Computed values

Li3As4O12 [C2/m, monoclinic], start: HSE06 | G0W0@HSE06 | E_g (G0W0/HSE06) 2.54 eV | minimum spin-conserving direct band gap (HSE06+G0W0) 2.61 eV | CBM exchange splitting (G0W0, HSE06 starting point) 3.69 eV | energy separation between spin-up and spin-down valence band maxima from one-shot GW on HSE06 0.10 eV
Ti8N7 [Fm-3m, cubic] | r²SCAN | total magnetic moment per atom 0.00 Bohr magnetons per atom
Y4PI5 [C2/m] | r2SCAN+rVV10 | formation energy from the elements -1.55 eV atom⁻¹
OsTeSe(1 0 0) [P213, cubic] | r²SCAN | ionisation energy 4.93 eV
ordered Zr0.5Ti0.5Zn2 [F-43m, cubic] | r²SCAN | total magnetic moment per atom 0.42 Bohr magnetons per atom
LiMg2Zn3Be3ScSe10 [Pm] | r²SCAN | density ρ 4.53 g cm⁻³ | ΔE vs. competing phases 61 meV per atom | cohesion energy 3.64 eV atom⁻¹
BaY3Pt4(0 1 0) [Pmn21, orthorhombic] | r²SCAN | surface energy γ 0.53 J m-2
LiNi2Ge2(02-21) [P-3m1, trigonal], NSP calculation | r²SCAN | WF 4.06 eV
Mg7Ge9O24 [P2, monoclinic] | HSE06 | theoretical E_g 2.66 eV
CoPtP [P4/nmm, tetragonal] | r²SCAN | formation energy from the elements -0.42 eV atom⁻¹
ZrPd6Zn(1 0 0) [P4/mmm, tetragonal] | r²SCAN | surface energy γ 1.61 J m-2
Fe3Co4Si [Im-3m, cubic] | r²SCAN | total magnetic moment per atom 1.95 Bohr magnetons per atom
La5Ni3Ga2Si3IF [R3m, rhombohedral] | r2SCAN+rVV10, with faces that a learned potential relaxed and DFT didn't | energy of formation of a 5 nm nanocrystal based on surface slabs optimised with an ML potential instead of DFT -1.021 eV atom⁻¹
MoBe2 [I4/mmm, tetragonal] | r²SCAN | rms Fermi velocity 6.41 10⁵ m/s | ħω_p,a 6.48 eV | Drude plasma frequency for E ∥ b 6.48 eV | c-axis plasma frequency 4.64 eV
Mg2ZnP2 [I-42d, tetragonal] | r²SCAN | atomic volume 20.5 Å³ per atom
AgIn3As2S2 [P-4m2] | r2SCAN+rVV10 | total magnetic moment per atom 0.00 Bohr magnetons per atom
Sr2HfGeO6(0 0 1) [I4/m, tetragonal] | r²SCAN | surface energy γ 1.29 J m-2
BaPtAl4Si2 [P4/mmm, tetragonal] | r²SCAN | density ρ 5.35 g cm⁻³ | ΔE vs. competing phases -34 meV per atom | cohesion energy 4.55 eV atom⁻¹ | density of states at the Fermi energy 0.20 per eV per atom
Li2Ag4Ca3Mg3F18 [P4/mbm] | HSE06 | theoretical E_g 4.32 eV
Hf12HgTl2Pb4B6Bi3 [Pmm2, orthorhombic] | r2SCAN+rVV10 | theoretical E_g 0.00 eV
Zn7Ga14Ge10N32 [Pm, monoclinic] | a learned potential, on a structure that the potential relaxed and DFT didn't | volume of the MLFF-optimized structure without DFT optimization 11.44 Å³ per atom | MLIP formation energy (MLIP-relaxed structure, no DFT relaxation) -0.460 eV atom⁻¹ | ML-potential decomposition energy (negative if stable, structure relaxed by the potential and not by DFT) 20 meV per atom
Ta2WAgP2S2 [P-6m2] | PBEsol | formation energy from the elements -0.79 eV atom⁻¹
ZnSb2O6 [P42/mnm], (110) surface | r²SCAN | surface energy γ 1.25 J m-2
TlBaHfTaO6 [F-43m] | r²SCAN | atomic volume 13.9 Å³ per atom